First-principles data

Task: estimate the HSE06 result for a Ga–vacancy defect pair (Ga(Al)–V(Al)) in w-AlN (charge 0, spin 3/2, about Cs symmetry, nucleus: Al with 4 N at 1.86 to 1.89 Å, 1.86 Å from the atom with the most spin, mean of 2 alike, the higher in isotropic coupling's size of 2 such) (remark: the isotropic part lacks core polarization).
Answer: isotropic ²⁷Al HFCC -8.60 MHz and b(²⁷Al) = (A∥ − A_iso)/2 0.39 MHz

Task: estimate the HSE06 result for Hf on Al's site next to a vacancy of Al in θ-Al2O3 in C2/m (charge 0, spin 1, on the Al site with 4 O at a mean 1.77 Å and the Al site with 4 O at a mean 1.77 Å, about Cs symmetry, nucleus: Al with 6 O at 1.86 to 2.02 Å, 1.89 Å from the atom with the most spin, mean of 2 alike) (remark: the ground state is unsure; the isotropic part lacks core polarization).
Answer: isotropic ²⁷Al HFCC -10.9 MHz and b(²⁷Al) = (A∥ − A_iso)/2 0.57 MHz